* amorphous-phase Al₂O₃, reaction Al-O + HCl → Al-Cl + H-O of one molecule with one Al-O bond, product structure, from one representative bond of length 1.77 Å between the attacked Al (bound to 5 O) and the departing O (bound to 3 Al, at 130° and 134° to the bond): r2SCAN+rVV10 (remark: a learned potential made the glass; other bonds change too; the molecule falls apart with no barrier; the attacked bond doesn't fully break) Bader charge of the attacked Al 2.50 e, Bader charge of the leaving O -1.51 e, Bader charge of the molecule's Cl -0.86 e, Bader charge of the transferred H 0.65 e